Calculated properties

We ran r²SCAN+D4 on triclinic Hg₇Al₂Cl₈ (space group P-1, triclinic) and found that its V/N is 27.4 Å³/atom. We ran r²SCAN+rVV10 on PtPaSe4 (space group P2/m) and found that its mass density is 8.35 g/cm^3, its cohesive energy of the solid is 4.92 eV atom⁻¹ and its electronic DOS g(EF) is 0.433 per eV per atom.